Task: estimate the rev-vdW-DF2 result for Ru(C2H5)(ads) → Ru(C2H4)(ads) + H(ads) on the Ru(10-11) surface (remark: this method puts whole depositions too far uphill).
Answer: reaction energy with each species adsorbed separately -0.32 eV

Q: What does r2SCAN+rVV10//rev-vdW-DF2 give for the reaction (Cp)* → CHCHCHCHCH* on Si-terminated C49-TiSi2(021) (axes a < c < b) (remark: not checked against measurements)?
A: The reaction energy with each species adsorbed separately is -0.20 eV.

Q: What does ωB97M-V//r2SCAN+rVV10 give for the reaction [C4H9O3P]H* + MoO2Cl2 → [C4H9O3P]MoO2Cl* + HCl at a full inhibitor layer of butylphosphonic acid (bound by BuPO3H2 + OH* → PC4H10O3* + H2O; 3.3 per nm²) on amorphous HfO2 with 6.7 OH per nm² (1.19 nm² cell) (remark: not checked against measurements; one patch of a glass that a learned potential made; the separated products may be too high)?
A: The reaction energy to the fully separated products, referenced to the separated reactants is -0.23 eV.

Task: estimate the RPBE//rev-vdW-DF2 result for the reaction Ta(N(CH3)2)3(NH)* → Ta(N(CH3)2)3* + NH* on N-terminated ε-TaN(10-11) (remark: this method puts whole depositions too far uphill).
Answer: reaction energy with each species adsorbed separately 0.05 eV

Q: What does rev-vdW-DF2 give for the reaction HCl* → Cl* + H* on Mo/N-terminated β-Mo2N(001) (remark: not checked against measurements)?
A: The reaction energy with each species adsorbed separately is -2.00 eV.

Task: estimate the optB88-vdW//rev-vdW-DF2 result for the reaction Cu(CH3C(O)CHC(CH2)O)(acac)* → Cu(acac)* + CH3C(O)CHC(CH2)O* on Cu(111) (acac: acetylacetonate) (remark: this method puts whole depositions too far uphill).
Answer: reaction energy with each species adsorbed separately 0.31 eV

Q: What does r2SCAN+rVV10 give for the reaction [C3H7O]* + Mo(CO)6 → [C3H7O]Mo(CO)5* + CO at a full inhibitor layer of isopropanol (bound by iPrOH → C3H7O* + ½ H2; 4.0 per nm²), less one molecule per cell, on W (110), bare (slab cell with a surface area of 1.48 nm²) (remark: not checked against measurements; other bonds change too)?
A: The reaction energy from the separated reactants to the adsorbed products is -3.49 eV and the reaction energy to the fully separated products, referenced to the separated reactants is -3.38 eV.

Task: estimate the rev-vdW-DF2//r2SCAN+rVV10 result for the reaction Ru(acac)2(CO)2 → Ru(acac)2(CO)* + CO (Ru(acac)2(CO)2 = bis(acetylacetonato)dicarbonylruthenium) on SiOCH model surface of methylated a-SiO2 (2.8 Si-CH3/nm², 1.4 OH/nm²) (slab cell with a surface area of 1.45 nm²) (remark: not checked against measurements; one patch of a glass that a learned potential made; the slab may have a lower form).
Answer: reaction energy from the separated reactants to the adsorbed products 0.59 eV, reaction energy to the fully separated products, referenced to the separated reactants 0.81 eV and desorption energy of the gaseous by-product 0.22 eV

Q: What does optB88-vdW//r2SCAN+rVV10 give for the reaction CF3C2H4SH → C3H4F3S* + H* (by C-H scission, with the H going to the surface's N) on bare TiN(100) (1.16 nm² cell) (remark: not checked against measurements)?
A: The reaction energy from the separated reactants to the adsorbed products, with the surface annealed is -0.29 eV.

Task: estimate the rev-vdW-DF2 result for MoO2Cl* → MoOCl* + O* on the Si-terminated tetragonal MoSi2(112) surface (remark: this method puts whole depositions too far uphill; the surface itself rearranges).
Answer: reaction energy with each species adsorbed separately -0.12 eV

Task: estimate the optB88-vdW//rev-vdW-DF2 result for SiH3N(CH3)2* → N(CH3)2* + SiH3* on Si-terminated IrSi(011) (b < a < c) (remark: not checked against measurements; a pose with a barely broken bond is lower).
Answer: reaction energy with each species adsorbed separately -0.69 eV

Q: What does RPBE//rev-vdW-DF2 give for MoO2Br2* + Si* → MoO2Br* + SiBr* on Si-terminated Mo3Si(110) (remark: this method puts whole depositions too far uphill)?
A: The reaction energy with each species adsorbed separately is -0.28 eV.

Q: What does RPBE//rev-vdW-DF2 give for the reaction AlH2(N(CH3)2)* → AlH2* + N(CH3)2* on Al-terminated γ-TiAl(110) (remark: this method puts whole depositions too far uphill)?
A: The reaction energy with each species adsorbed separately is 0.38 eV.

Task: estimate the rev-vdW-DF2//r2SCAN+rVV10 result for the reaction O-H* + HfCpCl3 → O-Hf(C5H5)Cl2* + HCl (HfCpCl3 = trichloro(cyclopentadienyl)hafnium) on β-Si3N4(0001) slab carrying 6.0 OH and 6.0 NH surface groups per nm² (slab cell with a surface area of 1.50 nm²) (remark: not checked against measurements; the gaseous product is hardly bound there; the slab has a lower form).
Answer: reaction energy from the separated reactants to the adsorbed products 0.04 eV

Q: What does rev-vdW-DF2//r2SCAN+rVV10 give for the etch step *PtF3 + *F → PtF4(g) (the Pt is an adatom, and takes F from the terrace) on Pt(111) with 8.4 F per nm² on its terrace (1.07 nm² cell) (remark: not checked against measurements; its electronic state is in doubt; the open-shell product is less sure)?
A: The overall reaction energy to the desorbed products is 1.77 eV.

Q: What does rev-vdW-DF2//r2SCAN+rVV10 give for the reaction MoOCl4 → MoOCl3* + Cl* at a full inhibitor layer of acetic acid (bound by AcOH → C2H3O* + O* + ½ H2; 3.9 per nm²), less one molecule per cell, on Mo (110), bare (slab cell with a surface area of 1.54 nm²) (remark: not checked against measurements)?
A: The reaction energy from the separated reactants to the adsorbed products is -3.44 eV.

Q: What does optB88-vdW//rev-vdW-DF2 give for the dissociation step *CHCCHCHC → *CCHCHC + *CH on the (0001) facet of Co (remark: not checked against measurements)?
A: The reaction energy with each species adsorbed separately is 0.42 eV.

Q: What does r2SCAN+rVV10 give for the reaction O-H* + O-MoO2Cl* → (O)2MoO2* + HCl (later ligand exchange; following O-H* + MoO2Cl2 → O-MoO2Cl* + HCl; the grafted Mo is bonded to one O of the surface) on Si(100)-(2×1) with each dimer carrying OH on one atom and H on the other, OH always on the same side of the row (lateral cell area of 1.18 nm²) (remark: not checked against measurements)?
A: The reaction energy with products at infinite separation is 0.77 eV, the ΔE_rxn (adsorbed products, before desorption) is 0.51 eV and the desorption energy of the gaseous product is 0.26 eV.

Q: What does optB88-vdW//rev-vdW-DF2 give for CO2* → CO* + O* on Ni/Si-terminated NiSi(111) (remark: not checked against measurements)?
A: The reaction energy with each species adsorbed separately is -0.67 eV.

Q: What does rev-vdW-DF2 give for the CoSi2(111) surface reaction Si2H6* → SiH3SiH2* + H* (Si-terminated slab, 16.1 at./nm² of preadsorbed Si) (lateral cell area: 1.12 nm²) (remark: not checked against measurements)?
A: The reaction energy with each species adsorbed separately is -0.93 eV.

Q: What does r2SCAN+rVV10 give for the reaction [C4H9S]* + Ru(tmm)(CO)3 → [C4H9S]Ru(tmm)(CO)2* + CO (Ru(tmm)(CO)3 = tricarbonyl(trimethylenemethane)ruthenium) at a full inhibitor layer of butanethiol (bound by BuSH + OH* → C4H9S* + H2O; 2.7 per nm²), less one molecule per cell, on amorphous TiO2 film surface with an areal OH density of 4.1/nm² (slab cell with a surface area of 1.46 nm²) (remark: not checked against measurements; one patch of a glass that a learned potential made)?
A: The reaction energy from the separated reactants to the adsorbed products is 0.01 eV and the reaction energy to the fully separated products, referenced to the separated reactants is 0.20 eV.

Task: estimate the r2SCAN on r2SCAN+rVV10 geometries result for the reaction Si-C + H2S → Si-SH + H-C of one molecule with one Si-C bond in amorphous hydrogenated silicon carbonitride (a-SiCN:H) containing 39 at.% hydrogen (Si36N22C28H54 model) (average of 3 typical bonds) (remark: the same calculation in r2SCAN+rVV10 missed its lab check on reaction energies; the glass is a bond-switching model; many such bonds gave no path).
Answer: reaction energy relative to the gas-phase molecule and the pristine glass (negative = exothermic) 1.68 eV

Q: What does rev-vdW-DF2 give for the reaction AlH2(N(CH3)3)* → AlH(N(CH3)3)* + H* on Al-terminated θ-CuAl2(001) (remark: this method puts whole depositions too far uphill)?
A: The reaction energy with each species adsorbed separately is 0.28 eV.

Q: What does RPBE//rev-vdW-DF2 give for the reaction cyclo[CCCH2CH2CCCH2CH]* → CCH2CH2CCCH2CHC* on Ir(111) (remark: not checked against measurements)?
A: The reaction energy with each species adsorbed separately is -0.93 eV.